Simulation summary

RPBE on rescaled PBEsol geometries gives the step along [001] on the (110) surface of nickel monoaluminide (NiAl) (Pm-3m, No. 221) (unreconstructed single-layer step, vicinal (210) surface, terrace width 6.1 Å, second most stable edge termination in PBEsol at mid-range chemical potentials, lowest-coordinated atom Ni (CN 8), deficit of 0.5 Al atoms per period relative to bulk and terraces) (remark: the same calculation in r2SCAN+rVV10 missed its lab check) a step formation energy per period at chemical potentials midway between the elemental limits of 735 meV, a step formation energy β per unit length (chemical potentials halfway between the elemental limits) of 252.0 meV/Å, a nickel-rich step-edge formation energy per repeat (μ_Ni at its pure-element value) of 413 meV and an aluminum-rich step-edge formation energy per repeat (μ_Al at its pure-element value) of 1057 meV.

harmonic transition-state theory on optB88-vdW//rev-vdW-DF2 predicts that the reaction Si3H8* + F* → SiH3SiH2SiH2* + HF* on Ru/Si-terminated CsCl-type RuSi(110) (remark: the same calculation in rev-vdW-DF2 missed its lab check on barriers; an adsorbate has partly split) has a 300 °C reverse rate constant per site at unit coverages, log10(k/s⁻¹) of 8.6.

r2SCAN on HSE06 geometries predicts that a Pt-for-Ga substitution in IGZO (InGaZnO4) (P2/m, No. 10) (Ga and Zn ordered in rows, charge +2, spin 1/2, about C1 symmetry, nucleus: Pt with 5 O at 1.85 to 2.03 Å, part of the defect and with the most spin) (remark: transition-metal guests' couplings missed their lab check; much of the isotropic part may be the PAW potential's error; the orbital term is left out, and may be large; in a test radical the isotropic part was over 25% off the all-electron value) has an isotropic ¹⁹⁵Pt hyperfine coupling constant A_iso of -683 MHz.

HSE06-D3//r2SCAN+rVV10 predicts that HBr on F-terminated monoclinic ZrO2(-111), 18.0 F per nm² (adsorbed as the whole molecule, 0.75 per square nanometre) (remark: not checked against measurements; the surface is metastable, as it has a lower form) has an E_ads (negative for stable adsorption) of -0.41 eV.

r2SCAN meta-GGA gives the intrinsic stacking fault on (111) in silicon (Si) (Fd-3m, No. 227) (n = 10×10²⁰ cm⁻³) (remark: not checked against measurements) a fault energy per unit area of 65.0 mJ/m².

harmonic transition-state theory on rev-vdW-DF2 predicts that *SiHN(CH3)2 → *N(CH3)2 + *SiH on the Si-terminated (111) facet of NiSi2 (remark: this method missed its lab check on barriers) has a log10 of the forward rate constant in s⁻¹ at 200 °C of 9.1, a log10 of the forward rate constant in s⁻¹ at 300 °C of 9.8, a log10 of the forward rate constant in s⁻¹ at 400 °C of 10.4 and a 300 °C reverse rate constant per site at unit coverages, log10(k/s⁻¹) of 8.5.

transition-state theory on optB88-vdW//r2SCAN+rVV10 gives the reaction Mo(C6H6)2 → Mo(C6H6)* + C6H6 at a full inhibitor layer of acetic acid (bound by AcOH + NH2* → C2H3O2* + NH3; 4.3 per nm²) on amorphous Si3N4 with 4.3 NH2 and 4.3 NH per nm² (1.16 nm² cell, gas at 10 Pa) (remark: not checked against measurements; a structure isn't fully relaxed; from a constrained structure, not a true saddle; its edge-sharing tetrahedra may be unusually reactive; one patch of a glass that a learned potential made; the slab has a lower form; the true top may be higher; with estimated vibrations) a log10 of the reaction probability at 250 °C of -11.4.

r2SCAN+rVV10 predicts that a single cobalt adatom at an A-type step, with its square microfacet, on Cu(111) (remark: this method missed its lab check on barriers) has a hop barrier on the terrace at the top of the step of 0.041 eV, a step-edge diffusion barrier (hopping along the step's foot) of 0.335 eV, a step-descent barrier by hopping, from the upper step edge of 0.692 eV, an ESB for a descending hop (descent transition state relative to terrace transition state) of 0.649 eV, an Eex for descent of the step (from the upper edge) of 0.372 eV and an Ehrlich-Schwoebel (ES) barrier, exchange mechanism, as descent saddle minus terrace saddle of 0.329 eV.

r2SCAN+rVV10 predicts that layered hexagonal GaN doped with 16.7 cat% La, held flat (+3% biaxial strain relative to the wurtzite phase's (0001) plane, one Ga40La8N48 SQS cell) has an ECN of Ga of 3.5, an average length of bonds to Ga of 1.939 angstrom, an ECN of La of 4.3, an average length of bonds to La of 2.363 angstrom, an ECN of N of 3.0 and an average length of bonds to N of 1.944 angstrom.

DFT-LDA predicts that rutile-type TiO2 (pseudomorphic (111) film on IrO2, Cm symmetry, referred to the ideal rutile axes with a ≤ b) (remark: the same calculation in r2SCAN+rVV10 missed its lab check; functionals disagree on whether it's polar; its symmetry isn't settled; r2SCAN+rVV10 missed a lab check of how strain shifts anatase's soft mode; undoped rutile TiO2 comes out much too soft) has a frequency of the a-polarised soft phonon of 10 1/cm, a b-axis soft-mode frequency of 10 1/cm, a frequency of the c-polarised soft phonon of 10 1/cm, a soft-mode share of the a-axis lattice permittivity of 0.22, a soft-mode share of the b-axis lattice permittivity of 0.22 and a proportion of the ionic dielectric response along c arising from the soft phonon of 0.32.

B2GP-PLYP-D3(BJ)//ωB97X-D3(BJ) predicts that the gas-phase dissociative ionization e⁻ + Nb(NtBu)F → NbF⁺ + NtBu + 2 e⁻ (remark: not checked against measurements; an electronic state is unsure) has a reaction threshold energy from thermochemistry at 0 K of 13.02 eV.

r2SCAN meta-GGA predicts that interstitial N2 in a-InGaZnO with In:Ga:Zn = 1:1:2 (EF = E_CBM, with respect to N2(g), site bordering a void, geometry at charge 0: N2 molecule, both N atoms without metal bonds) (remark: a learned potential made the glass; not checked against measurements; without dispersion; one site in one model) has a ΔEf (charge 0) of 0.62 eV.

PBEsol + Boltzmann transport predicts that NbRh3 (P6_3/mmc, No. 194) (remark: the same calculation in r2SCAN missed its lab check) has a λa at 295 K, electron mean free path from (ρλ)_a/ρph,a of 9.67 nm, an electron mean free path λ along c at 295 K, from the ρλ product and the phonon-limited resistivity of 8.70 nm, a current-weighted electron MFP along a at 295 K of 11.9 nm and a λe along c (current-weighted, T = 295 K) of 10.8 nm.

ωB97X-D3(BJ) gives the vapor-phase conversion of Ga(CH3)3 and SiH2I2 into Ga(CH3)2I and SiH2ICH3 by exchange of ligands a length of the newly formed Ga–I bond in the first product of 2.49 angstrom, a Mayer bond order (MBO) of the newly formed Ga–I bond in the first product of 1.03 and a q_Hirshfeld(Ga) in product 1 of 0.47 e.

HSE06 hybrid DFT predicts that Ge on Al's site next to a vacancy of Al in α-Al2O3 (R-3c) (charge 0, spin 1, about C1 symmetry, nucleus: O with 3 Al at 1.87 to 1.94 Å, with the most spin, mean of 2 alike) (remark: the ground state is unsure) has a smallest-magnitude principal value of the ¹⁷O hyperfine tensor of 35.4 MHz, a ¹⁷O HFC principal value Aii (second largest in magnitude) of 35.6 MHz, a ¹⁷O HFC principal value Aii (greatest in magnitude) of -149 MHz and a core contribution to the ¹⁷O Fermi contact term of 51.5 MHz.

r2SCAN-D4/SMD//B3LYP-D4 predicts that aqueous Si-C bond breaking with water as the reactant (Si(CH2SiH3)2F-CH2SiH3 cluster for SiC or SiCO) (3 additional explicit water molecules, pure water, associative mechanism) (remark: this method missed its lab check; the change with temperature is unreliable) has a log10 of the pseudo-first-order Eyring rate constant per bond in s⁻¹ at 80 °C in pure water of -13.6 and a log10 of the pseudo-first-order Eyring rate constant per bond in s⁻¹ at 160 °C in pure water of -10.3.

r2SCAN ΔSCF on HSE06 geometries predicts that a Si atom (bonded to 1 F at 1.61 Å and 3 Si at 2.33 to 2.43 Å; bonded to the added F; 0.8 Å into the Si from the interface) at a Si dangling bond (backed by three Si) with added F (charge 0; at the interface) in a stack of SiO2 film on the Si(001) substrate (remark: atoms' shifts narrowly missed their lab check; one small model of the interface; the frozen core made Si's shifts 12% too large in test molecules) has a Si 2p binding energy shift with respect to the same atom without the defect of 1.00 eV.

r2SCAN+rVV10 predicts that benzenethiol adsorbed on amorphous HfO2 with 6.7 OH/nm² (slab cell with a surface area of 1.19 nm²) (remark: one patch of a glass that a learned potential made) has an adsorption-induced change in cell dipole moment, positive with the positive end outward of 0.12 e Å, a zero-point energy correction to the adsorption energy of 0.04 eV and an entropy of adsorption in the harmonic approximation at 250 °C and 1 bar of -181 J/(mol K).

DFT (PBEsol) predicts that diffusion of the Al self-interstitial in bulk Al3Sc (remark: the same calculation in r2SCAN missed its lab check) has an activation barrier for migration of 0.04 eV.

r2SCAN meta-GGA gives Cl substituting for Co at the coincidence interface of CoAl(110) with Si-terminated 3C-SiC(111) (one solute atom per 0.90 nm², matched at 8:11 surface cells, rotated by 12.4°, SiC strained by 3.1% and -3.3%) (remark: this method missed its lab check; an idealized interface, with no sites tried inside the SiC; may not be fully relaxed; the host has moments that may be an artifact; the interface was relaxed in a higher electronic state; includes a transfer of charge that parted faces wouldn't have) a Δ(2γ_int) per solute atom in the Rice-Wang model, solute on the SiC fracture surface (negative = embrittling) of -3.29 eV and a ΔW_sep/A, solute on the SiC fracture surface of -0.58 J/m^2.

r2SCAN+rVV10 gives tetragonal (P42/nmc) Hf0.5Zr0.5O2 with Ba on 3.12% of the cation sites and compensating vacancies on 1.56% of the O sites (clamped to the polar phase's (111) plane at -2% biaxial strain, in its own lowest orientation, one quasi-random Zr16Hf15BaO63 cell) (remark: the tetragonal cell is distorted, and is tetragonal only on average) an ECN of Ba of 8.1, an average length of bonds to Ba of 2.616 angstrom, an ECN of Hf of 6.6, an average length of bonds to Hf of 2.128 angstrom, an ECN of Zr of 6.5 and an average length of bonds to Zr of 2.136 angstrom.

rev-vdW-DF2 gives solid In(C6H14PSe2)3 (C6H14PSe2 has SMILES CC(C)P(=[Se])([Se-])C(C)C) (molecular solid, P21/c, 4 f.u. per primitive cell, assumed isostructural with the gallium analogue) a ⟨In–Se⟩ of 2.665 angstrom, a smallest intermolecular C–H separation of 2.64 angstrom, a shortest intermolecular H···H distance of 2.20 angstrom, a smallest intermolecular Se–H separation of 2.93 angstrom and a smallest intermolecular In–C separation of 4.37 angstrom.

HISS gives a Mn interstitial in zinc-blende Si0.5Ge0.5 (ordered alloy, total magnetic moment 5 μB for q = +2 and 4 μB for q = +1) (remark: the carrier changes its orbital on the way; such barriers missed their lab check, and real ones can be far lower) a Marcus-theory energy barrier to electron capture, initial charge +2 of 1.14 eV, a classical hole trapping barrier from configuration-coordinate potential energy curves, defect charge +1 before capture of 0.41 eV and a nonradiative hole capture barrier in the Marcus approximation, charge state +1 before capture of 0.52 eV.

scalar-relativistic MP2 gives an isolated pair of neutral Cl and Cr atoms (lowest electronic state found, spin-unrestricted) (remark: unlike r2SCAN's) a N↑ − N↓ at 0.8 Å separation of 1 and a N↑ − N↓ at 0.9 Å separation of 1.